Within HISS, C on Ga's site with added H near the interface of Al2O3 on GaN(0001) (Ga-face GaN(0001)/Al2O3, interface no. 1, 1.3 Å on the GaN side) (remark: one site in one model; a metastable level in HSE06; the passivant doesn't stay bonded at the defect; the same calculation in HSE06 missed its lab check) is found to have a defect transition level (+1/0) above EV of GaN of 1.54 eV.
an H interstitial near the HfO2/GaN(0001) interface (a-HfO2 on Ga-face GaN(0001), interface 1, 1.0 Å into the a-HfO2, 1 O neighbours for q = +1, 2 Hf for q = -1) was studied in r²SCAN (remark: one site in one model; not converged with the cell's size; the same calculation in HSE06 missed its lab check), where its defect transition level (+1/-1) above EV of GaN equals 1.98 eV.
interstitial H near the interface of pseudomorphic Al0.5Ga0.5N on GaN(0001) (0.1 Å into the Al0.5Ga0.5N from interface 2, the N face, (000-1), of GaN against Al0.5Ga0.5N, bonded to 1 Ga + 1 N at charge +1, bonded to 2 Al + 1 Ga at charge -1) was studied in HISS (remark: one site in one model; the same calculation in HSE06 missed its lab check), where its defect transition level (+1/-1) above EV of GaN equals 3.13 eV.
a V_N–H pair near the SiO2/GaN heterointerface on the polar faces (N-face GaN(000-1)/SiO2, interface no. 2, 5.9 Å on the GaN side) was studied in TASK (remark: one site in one model; the passivant doesn't stay bonded at the defect; the same calculation in HSE06 missed its lab check), where its defect transition level (+2/0) above EV of GaN equals 1.83 eV.